DFT results

compound	space group	system	method	result
CoSe2	Fd-3m	-	r2SCAN	DOS near E_F (about ±0.4 eV) 0.603 states/eV per atom
Zr3GeSi	C2/m	-	rev-vdW-DF2	DOS near E_F (about ±0.4 eV) 0.718 states/eV per atom
BaCaPt2Ga2	P-3m1	neutral Ca vacancy, 24-atom cell	HSE06	DOS near E_F (about ±0.4 eV) 0.478 states/eV per atom
Ni2WTiSi2	P2_1/m	point defect Cu_{Ni} (site 2 of 2), 1 out of 8	PBEsol	DOS near E_F (about ±0.4 eV) 0.593 states/eV per atom
Sn3Pt2	P6_3/mmc	tin-site vanadium (6-fold site), 5.56% V doping	HISS	DOS near E_F (about ±0.4 eV) 0.256 states/eV per atom; spin polarisation near the Fermi level 2.45 %; net spin magnetic moment per cell 2.859 μ_B; maximum spin magnetic moment on a single atom 2.745 μ_B
La8SiGe5	I-4	point defect Pb_{Ge} (site 2 of 2), 1 out of 10	PBEsol	DOS near E_F (about ±0.4 eV) 0.633 states/eV per atom
rock-salt CeO	-	neutral point defect V_{O}, calculated in a cell of 32 atoms	HSE06	DOS near E_F (about ±0.4 eV) 0.499 states/eV per atom
IrY2Si	C2	point defect Pt_{Ir}, 1 out of 7	LDA	DOS near E_F (about ±0.4 eV) 0.752 states/eV per atom
Al3BN2P2	P3m1	neutral point defect B_{Al} (site 2 of 3), calculated in a cell of 32 atoms	PBEsol	DOS near E_F (about ±0.4 eV) 0.116 states/eV per atom
IrCu2O5	C2/c	-	PBEsol	DOS near E_F (about ±0.4 eV) 0.672 states/eV per atom
TaHfVC3	P3m1	neutral point defect Va_{Hf} (site 1 of 2), calculated in a cell of 48 atoms	rSCAN	DOS near E_F (about ±0.4 eV) 0.276 states/eV per atom
InPd4Sr	F-43m	point defect Cu_{Pd}, 1 out of 16	r2SCAN	DOS near E_F (about ±0.4 eV) 0.389 states/eV per atom